Calculated properties

Q: What does r²SCAN+rVV10 give for silver(II) triflate in P-1, No. 2?
A: The bulk modulus B is 17 GPa.